MoSe$_{4}$V (#187) by rVV10 => softest optical mode frequency at q = 0 (negative if unstable) 23.00 cm^-1